[r2SCAN meta-GGA] AgPtInO4 (Imma, orthorhombic): bulk over shear modulus = 3.74, longitudinal sound speed = 4.69 km/s, transverse sound speed = 2.08 km/s, mean sound speed = 2.35 km/s, Debye temperature = 294 K, minimum lattice thermal conductivity = 0.87 W/(m K)
[r2SCAN meta-GGA] LaZrRh (P4/nmm, tetragonal) (remark: metallic, and in good metals electrons carry most of the heat): bulk over shear modulus = 4.08, longitudinal sound speed = 3.94 km/s, transverse sound speed = 1.69 km/s, mean sound speed = 1.91 km/s, Debye temperature = 196 K, minimum lattice thermal conductivity = 0.48 W/(m K)
[r2SCAN meta-GGA] Ca2PdIn3 (P63/mmc, hexagonal) (remark: metallic, and in good metals electrons carry most of the heat): bulk over shear modulus = 1.70, longitudinal sound speed = 4.16 km/s, transverse sound speed = 2.39 km/s, mean sound speed = 2.66 km/s, Debye temperature = 275 K, minimum lattice thermal conductivity = 0.60 W/(m K)
[r2SCAN meta-GGA] Ca2Ir3Al (R-3m, rhombohedral) (remark: metallic, and in good metals electrons carry most of the heat): bulk over shear modulus = 2.63, longitudinal sound speed = 4.54 km/s, transverse sound speed = 2.28 km/s, mean sound speed = 2.56 km/s, Debye temperature = 292 K, minimum lattice thermal conductivity = 0.74 W/(m K)
[r2SCAN meta-GGA] Ba8ZnSn2 (C2/m, monoclinic) (remark: metallic, and in good metals electrons carry most of the heat): bulk over shear modulus = 1.60, longitudinal sound speed = 2.46 km/s, transverse sound speed = 1.43 km/s, mean sound speed = 1.59 km/s, Debye temperature = 132 K, minimum lattice thermal conductivity = 0.23 W/(m K)
[r²SCAN+rVV10] Lu(OH)2Cl (P21/m, monoclinic): bulk over shear modulus = 1.77, longitudinal sound speed = 4.35 km/s, transverse sound speed = 2.46 km/s, mean sound speed = 2.74 km/s, Debye temperature = 364 K, minimum lattice thermal conductivity = 1.0 W/(m K)
[r²SCAN+U+rVV10] O1-NiO2 (P-3m1, trigonal): bulk over shear modulus = 1.56, longitudinal sound speed = 5.47 km/s, transverse sound speed = 3.22 km/s, mean sound speed = 3.56 km/s, Debye temperature = 499 K, minimum lattice thermal conductivity = 1.5 W/(m K)
[r2SCAN meta-GGA] CaMn2Si2 (I4/mmm, tetragonal) (remark: metallic, and in good metals electrons carry most of the heat): bulk over shear modulus = 1.21, longitudinal sound speed = 6.19 km/s, transverse sound speed = 3.88 km/s, mean sound speed = 4.27 km/s, Debye temperature = 489 K, minimum lattice thermal conductivity = 1.1 W/(m K)
[r2SCAN meta-GGA] Nb2VFe3 (R-3m, rhombohedral) (remark: metallic, and in good metals electrons carry most of the heat): bulk over shear modulus = 2.28, longitudinal sound speed = 6.09 km/s, transverse sound speed = 3.20 km/s, mean sound speed = 3.58 km/s, Debye temperature = 444 K, minimum lattice thermal conductivity = 1.2 W/(m K)
[r²SCAN+rVV10] C9H11NO6S (P-1, triclinic): bulk over shear modulus = 2.63, longitudinal sound speed = 3.72 km/s, transverse sound speed = 1.87 km/s, mean sound speed = 2.10 km/s, Debye temperature = 300 K, minimum lattice thermal conductivity = 0.96 W/(m K)
[r2SCAN meta-GGA] K2Cu3(SeO3)4 (P-1, triclinic): bulk over shear modulus = 1.64, longitudinal sound speed = 3.49 km/s, transverse sound speed = 2.03 km/s, mean sound speed = 2.25 km/s, Debye temperature = 273 K, minimum lattice thermal conductivity = 0.70 W/(m K)
[r²SCAN+U] CoRu2O6 (Cmmm): bulk over shear modulus = 2.36, longitudinal sound speed = 7.34 km/s, transverse sound speed = 3.82 km/s, mean sound speed = 4.27 km/s, Debye temperature = 583 K, minimum lattice thermal conductivity = 1.7 W/(m K)
[r2SCAN meta-GGA] SrSnSi3O9 (P-6c2, hexagonal): bulk over shear modulus = 2.17, longitudinal sound speed = 7.08 km/s, transverse sound speed = 3.78 km/s, mean sound speed = 4.23 km/s, Debye temperature = 530 K, minimum lattice thermal conductivity = 1.4 W/(m K)
[r2SCAN meta-GGA] RbLa9Ir4O24 (I4/m, tetragonal): bulk over shear modulus = 2.38, longitudinal sound speed = 5.10 km/s, transverse sound speed = 2.65 km/s, mean sound speed = 2.97 km/s, Debye temperature = 365 K, minimum lattice thermal conductivity = 0.99 W/(m K)
[r²SCAN+rVV10] NaAu(CN3S2)2·3H2O (P-1, triclinic): bulk over shear modulus = 2.80, longitudinal sound speed = 3.15 km/s, transverse sound speed = 1.55 km/s, mean sound speed = 1.74 km/s, Debye temperature = 220 K, minimum lattice thermal conductivity = 0.63 W/(m K)
[r²SCAN+rVV10] Sr2LaGaSe5 (Cmc21): bulk over shear modulus = 2.04, longitudinal sound speed = 3.68 km/s, transverse sound speed = 2.01 km/s, mean sound speed = 2.24 km/s, Debye temperature = 219 K, minimum lattice thermal conductivity = 0.46 W/(m K)